Calculated properties

Formula; Symmetry; Case; Functional; Remark; Result
rhombohedral perovskite lanthanum aluminium oxide; -; Vac_La–F_O complex, lowest-energy structure taken separately for each charge; HSE06; "rough, as the host's stress is far from linear; the supercell may bias an open shell's anisotropy; not checked against measurements"; "(0/-1) charge transition level above the VBM at -1.5% hydrostatic volume change 0.534 eV; (0/-1) charge transition level above the VBM at +1.5% hydrostatic volume change 0.550 eV; (0/-1) charge transition level above the VBM at +2% biaxial strain in the (001) plane 0.516 eV; (0/-1) charge transition level above the VBM at -1% strain under uniaxial stress along [100], most favorable defect orientation 0.434 eV"
alpha-aluminum(III) oxide; -; N_O center, total spin moment of 0 μB in the +3 charge state and 1 μB in the +2 charge state; DD-r2SCAN; it has rearranged away from the named sites; "(3+/2+) CTL above the VBM 1.81 eV; (3+/2+) CTL below the CBM 8.34 eV"
bare monoclinic HfO2(-111); -; F atom (bonded to Xe) of intact adsorbed XeF2, coverage 0.76 per nm²; r2SCAN on r2SCAN+rVV10 geometries; at best metastable, as a reacted form is lower; F Bader charge (ground state) -0.55 e
step CH3OH* → CH3* + OH* on the (110) surface of molybdenum precovered with 2.3 (Cp) per nm²; -; surface cell area 1.75 nm²; r2SCAN+rVV10//rev-vdW-DF2; not checked against measurements; reaction energy for separately adsorbed reactants and products -2.06 eV
ordered Hf0.5Zr0.5O2; #7; Y_Hf–W_Hf complex, polar orthorhombic phase, Hf and Zr in alternate (001) planes, charge 0, spin 1/2, about C1 symmetry, nucleus: Zr with 7 O at 2.02 to 2.27 Å, 3.41 Å from the atom with the most spin; PBEsol on HSE06 geometries; "hardly checked against measurements for such a metal; the isotropic part is numerically unsure by about 3 MHz; the isotropic part lacks core polarization"; isotropic hyperfine parameter a for zirconium-91 -6.15 MHz
BN; F-43m; vacancy of N, net spin 1 μB at charge 0 and 0 μB at charge -1; HSE06; such energies were too low in their lab check; "E_abs for electron photoemission to the conduction band from q = -1 (vertical) 2.80 eV; E_em for hole capture at q = -1 (vertical, if radiative) 2.99 eV"
a-In-Zn-O (cation ratio In:Zn = 2:1); -; In atom (bonded to 6 O at 2.12 to 2.27 Å), pristine, quenched model 5; r2SCAN; "such values missed their lab check, which had only other elements; a learned potential made the glass"; "quadrupole coupling constant C_Q of ¹¹⁵In -147 MHz; electric-field-gradient (EFG) asymmetry η 0.83"
N on O's site with added H near the interface of amorphous SiO2 on amorphous InGaZnO4; -; 1.1 Å into the amorphous InGaZnO4 from interface 2; TASK; "one site in one model; a metastable level in HSE06; the glass itself may hold the carrier; the passivant doesn't stay bonded at the defect; includes a wider rearrangement of the stack; an unsure charge correction; its depth differs with its charge; the same calculation in HSE06 missed its lab check"; E_t − E_v (+6/+5), a-InGaZnO4 0.86 eV
a-In-Zn-O (cation ratio In:Zn = 1:3); -; "O atom (neighbours Zn at 2.06 Å (which has 3 O), In at 2.12 Å (5 O), In at 2.17 Å (5 O), In at 2.33 Å (6 O); 2.72 Å from the defect) at an O vacancy (charge 0; the missing O was bonded to 1 In and 3 Zn; nearest metals Zn at 1.6 Å, Zn at 1.8 Å, Zn at 1.8 Å, In at 2.6 Å and Zn at 3.1 Å)"; r2SCAN ΔSCF; "not checked against measurements; a learned potential made the glass"; O 1s BE shift vs. mean O BE of the defect-free film -0.12 eV
C-substituted AlSb (F-43m, 3.12% C occupancy on the Sb site, 5.4×10²⁰ cm⁻³); -; neutral dopant repeated periodically, cell clamped at the dopant-free r2SCAN+rVV10 lattice, SO coupling ignored; r2SCAN; not checked against measurements; "VBM position above E_F 0.144 eV; Fermi level position below the conduction band minimum 1.558 eV"
rutile SnO2; P42/mnm; C on Sn's site, neutral, C relaxed off the site, like an interstitial beside a vacancy; HSE06 (partly with r2SCAN force constants) + T-matrix; not checked against measurements; first (lowest) phonon-scattering resonance frequency, from phase shifts, whether sharp or broad 2.9 THz
β-trisilicon tetranitride; #176; H_i–Ge_Si complex, total spin moment of 0 μB in the +1 charge state and 1 μB in the 0 charge state; HSE06; "it has rearranged away from the named sites; one charge is never the lowest (negative U); such values missed their lab check"; relaxation energy in charge state +1, from the equilibrium geometry of charge state 0 3.22 eV
CaF2; Fm-3m; Sr on Ca's site; r2SCAN; this charge state isn't settled; "nearest-neighbor Sr-F distance (charge state +1) 2.39 Å; off-center displacement of Sr (charge state +1) 0.06 Å"
Cl–Si bond scission of SiCl* to Cl* + Si* over Rh(100); -; -; r2SCAN+rVV10//rev-vdW-DF2; the same calculation in rev-vdW-DF2 missed its lab check; forward activation barrier from the adsorbed reactant 0.82 eV
a-In-Zn-O (cation ratio In:Zn = 1:2); -; "Zn atom (bonded to 4 O; 3.66 Å from the defect) at an O vacancy with one H 4.2 Å away (charge -1; as H on metal; the missing O was bonded to 2 In and 2 Zn; the metals nearest to the vacant site are In at 1.6 Å, Zn at 2.0 Å, Zn at 2.5 Å, In at 3.1 Å and Zn at 3.3 Å)"; r2SCAN; "such values missed their lab check; a learned potential made the glass; it may ionize in a larger cell; metals trap two of the electrons, and in HSE06 such forms are almost never as stable as charge +1; the sign means little, as η is near 1"; "⁶⁷Zn quadrupolar coupling constant C_Q 21.8 MHz; electric-field-gradient (EFG) asymmetry η 0.99"
ferroelectric lithium metatantalate; #161; Pt_Li center; r2SCAN; -; "nearest-neighbor Pt-O distance (charge state +3) 2.01 Å; off-center displacement of Pt (charge state +3) 0.28 Å; nearest-neighbor Pt-O distance (charge state +1) 2.04 Å; off-center displacement of Pt (charge state +1) 0.26 Å; nearest-neighbor Pt-O distance (charge state -1) 2.01 Å; off-center displacement of Pt (charge state -1) 0.88 Å"
H-passivated diamond(111) with a single H on each top-layer C; -; "band of the bend of CH bonded to three C (mixed with the motion of the slab's own bonds; 10 modes per cell) at the reacting site before the step C-H* + Hf(NMe2)4 → C-Hf(NMe2)3* + HNMe2, cell area 0.9 nm²"; rev-vdW-DF2; -; intensity-weighted mean harmonic frequency 1219 cm-1
Sr-doped polar orthorhombic Hf0.75Zr0.25O2 (Pca2₁) with Sr on 3.12% of cation sites and charge-compensating vacancies on 1.56% of O sites; -; stress-free boundary conditions, one quasirandom Hf23Zr8SrO63 simulation cell, whole-cell polarization switching that swaps polar and spacer layers; r2SCAN; "not checked against measurements; another path to the same state is lower"; ferroelectric switching barrier 71.9 meV per formula unit
4H-carborundum; -; Ca_Si center, 4H polytype, charge +1, spin 3/2, on the quasi-cubic site of Si, about Cs symmetry, nucleus: C with 4 Si at 1.86 to 1.90 Å, 5.54 Å from the atom with the most spin, mean of 2 alike; DD-PBE0 on HSE06 geometries; "a state with opposed spins is lower; the ground state is unsure"; "carbon-13 contact hyperfine coupling 2.94 MHz; dipolar ¹³C hyperfine coupling constant T (A∥ = a_iso + 2T) 2.48 MHz; integrated spin magnetization in the atom's Voronoi volume 0.064 electrons"
pristine palladium (111) substrate; -; "surface Pd atom (bonded to 9 Pd, and to N of the adsorbate; 0.2 Å above the adsorbate-free surface's top heavy atom; one of 2 alike) beside intact adsorbed Hf(NMe2)4, coverage 0.95 × 10¹⁴ cm⁻²"; r2SCAN ΔSCF on r2SCAN+rVV10 geometries; its lab check passed, but had no case like this; "Pd 3d5/2 binding energy (referenced to the Fermi level, calibrated to one measured line) 335.75 eV; Pd 3d5/2 core-level shift with respect to the substrate line 0.67 eV; ΔBE_initial(Pd 3d5/2) vs. substrate peak 0.51 eV; relaxation contribution to the Pd 3d5/2 chemical shift with respect to the substrate peak 0.16 eV"
wurtzite ZnS with Ca on 8.33% of the cation sites; -; stress-free, one quasi-random Zn44Ca4S48 cell, lowest unconstrained path found for polarization reversal in 48 formula units; r2SCAN+rVV10; -; "volume per cation site (TS) 40.91 Å^3; c/a ratio at the transition state 1.601; computed energy band gap (at the transition state) 2.66 eV"
amorphous multicomponent oxide with In, Ga and Zn cations in a mole ratio of 1:3:6; -; "O atom (bonded to 2 Ga and 1 Zn; 3.31 Å from the defect) at interstitial H (charge -1; as H on metal; nearest metals Zn at 1.6 Å, Zn at 1.7 Å, Zn at 2.8 Å, Zn at 2.8 Å and Ga at 2.9 Å)"; LAK on r2SCAN geometries; "such values missed their lab check; a learned potential made the glass; usually not the lowest form at this charge; includes a lasting rearrangement of the glass; the sign means little, as η is near 1"; ¹⁷O QCC (C_Q) 4.01 MHz
gas-phase formation of MoO2(OH)2 and HBr from MoO2(OH)Br and H2O by protonolysis; -; -; transition-state theory with Eckart tunneling on ωB97M-V//ωB97X-D3(BJ); this method missed its lab check on rates; "log10 of the high-pressure-limit rate constant (cm³ molecule⁻¹ s⁻¹) at 100 °C -20.3; log10 of the high-pressure-limit rate constant (cm³ molecule⁻¹ s⁻¹) at 200 °C -18.9; log10 of the high-pressure-limit rate constant (cm³ molecule⁻¹ s⁻¹) at 300 °C -18.0; log10 of the high-pressure-limit rate constant (cm³ molecule⁻¹ s⁻¹) at 400 °C -17.3"
a free-standing (-111) film of 6 cation layers cut from monoclinic (P21/c) ZrO2; -; with 2 H2O taken up on each face, doped with 2 Gd for Zr and 1 O vacancy per 44 Å² cell, dopants in the second cation layer; LDA on r2SCAN+rVV10 geometries; "not checked against measurements; sensitive to the arrangement of H"; doping-induced shift of the dopant-side vacuum level relative to the far-side vacuum level -0.40 eV
amorphous multicomponent oxide with In, Ga and Zn cations in a mole ratio of 1:1:4; -; "O atom (bonded to 1 Ga and 3 Zn; 3.60 Å from the defect) at interstitial H (charge +1; as a hydroxyl; nearest metals Zn at 2.4 Å, Ga at 2.4 Å, Zn at 2.6 Å, In at 2.7 Å and Ga at 3.3 Å)"; r2SCAN; "such values missed their lab check; a learned potential made the glass; includes a lasting rearrangement of the glass; the sign means little, as η is near 1"; "¹⁷O QCC (C_Q) 3.44 MHz; electric-field-gradient (EFG) asymmetry η 0.90"
bare TiO2 rutile (110) surface; -; "C atom (in CH3; bonded to 3 H, and to Ti of the surface) of the adsorbed product of the step InMe3 → InMe2* + Me*, coverage 0.87 × 10¹⁴ cm⁻²"; r2SCAN+rVV10; the product may have lower forms; "bonded C–H distance 1.09 Å; carbon–titanium bond distance to the surface 2.07 Å; z − z(top heavy atom of the adsorbate-free surface) 1.2 Å"
surface reaction SiH2I2* → SiHI2* + H* over IrSi(011), Si-terminated, axes b < a < c, with a preadsorbed Ir density of 19.1 per nm²; -; surface cell area 1.57 nm²; harmonic transition-state theory on r2SCAN+rVV10//rev-vdW-DF2; "the same calculation in rev-vdW-DF2 missed its lab check on clean surfaces' barriers; it may split as it lands; the saddle has no imaginary mode on a rigid slab; the surface itself rearranges"; "log10 of the rate constant of the forward reaction in s⁻¹ at 200 °C 9.9; log10 of the rate constant of the forward reaction in s⁻¹ at 300 °C 10.3; log10 of the rate constant of the forward reaction in s⁻¹ at 400 °C 10.6"
Sc-doped polar orthorhombic Hf0.25Zr0.75O2 (Pca2₁) with Sc on 12.5% of cation sites and charge-compensating vacancies on 3.12% of O sites; -; stress-free, single Zr21Hf7Sc4O62 special quasirandom structure, lowest-barrier path found without constraints for polarization reversal in 32 formula units; r2SCAN+rVV10; -; "volume per cation site (TS) 33.50 Å^3; computed energy band gap (at the transition state) 4.30 eV"
amorphous multicomponent oxide with In, Ga and Zn cations in a mole ratio of 2:1:3; -; "Ga atom (bonded to 4 O; 3.26 Å from the defect) at an O vacancy holding one H (charge +1; as H on metal; the missing O was bonded to 1 Ga and 2 Zn; nearest metals Ga at 1.8 Å, Zn at 1.9 Å, Zn at 2.1 Å, Zn at 2.9 Å and Ga at 3.3 Å)"; r2SCAN; "not checked against measurements; a learned potential made the glass; without the cell's charged background, about 0.2 eV higher per unit of positive charge; with the core hole its sign may differ"; "Ga 1s binding energy shift in the initial-state approximation, relative to the Ga mean in the pristine film 0.02 eV; Ga 1s binding energy shift in the initial-state approximation, relative to the same atom without the defect 0.18 eV"
isolated Nb atom on 2×1-reconstructed Si(100) with each dimer atom capped by one H; -; not restricted to non-reactive adsorption; PBEsol; "the same calculation in r2SCAN+rVV10 missed its lab check; an atom lies within the surface; it reacts with the surface, and a lower structure may well be missing; the program warned about an electronic state"; energy gain on adsorption of an isolated atom, E(slab) + E(free atom) − E(adatom/slab) 5.39 eV
wurtzite GaN; P63mc; Ge on Ga's site next to Li on Ga's site, charge +1, spin 1, about C1 symmetry; PBEsol on HSE06 geometries; -; "combined contribution of all gallium atoms to the net spin magnetisation 0.00 electrons; combined contribution of all germanium atoms to the net spin magnetisation 0.00 electrons; combined contribution of all lithium atoms to the net spin magnetisation 0.04 electrons; combined contribution of all nitrogen atoms to the net spin magnetisation 1.95 electrons"
the aqueous cleavage of the Si-N bond of Si(OH)3-NH2 (a cluster model of silicon nitride) by NH3; -; 3 further explicit waters, etchant at 1 mol/L, associative path; ωB97M-V/SMD//B3LYP-D4; "this method missed its lab check; ωB97M-V's Si-N barriers are far below those from measured etch rates"; "Gibbs free energy barrier at 25 °C (largest rise from the reactants or any preceding minimum) 50.8 kJ/mol; log10 of the per-bond transition state theory rate in s⁻¹ at 25 °C in 1 M etchant 3.9; log10 of the bimolecular Eyring rate constant per bond (L mol⁻¹ s⁻¹, 25 °C, dilute limit) 3.9"